1. MoN2F5 [Immm]: r2SCAN+U+rVV10 hole effective mass along the c axis 13 m₀, hole effective mass along b 18 m₀, hole effective mass along [100] 43 m₀
2. potassium lithium copper iodide KLi2CuI4 [I-42m]: DFT-HSE06 calculated band gap 4.08 eV